| crystal | system | method | remark | result |
|---|---|---|---|---|
| interstitial hydrogen in amorphous indium zinc oxide (In:Zn = 1:2) | sample of 26 electron-trapping sites, Fermi energy at the conduction band edge | HSE06 (relaxed in HSE06) | a learned potential made the glass | proportion of sites with equilibrium charge state +1 100 % |
| amorphous SiO2 surface with an OH density of 4.1 nm⁻² | reaction [C2H3O2]* + HfCp2Cl2 → Cl* + [C2H3O2]Hf(C5H5)2Cl (HfCp2Cl2 = dichlorobis(cyclopentadienyl)hafnium) at a full inhibitor layer of acetic acid (bound by AcOH + OH* → C2H3O2* + H2O; 3.4 per nm²), less one molecule per cell,, in-plane cell area 1.45 nm², pressure of the gas 10 Pa | transition-state theory on ωB97M-V//r2SCAN+rVV10 | not checked against measurements; one patch of a glass that a learned potential made; the slab has a lower form; with estimated vibrations | log k (base 10, k in s⁻¹) for the surface reaction from the adsorbed state at 250 °C -10.7 |